Simulation summary

When unstrained MnPt3 (Cu3Au type, Pm-3m) is measured, the saturation moment per atom is 1.03 μB (77 K). Within v2-sregTM, MnPt3 (P4/mmm) (+2.4% biaxial strain in the (001) plane) is found to have a total magnetic moment per atom of 0.00 μB per atom.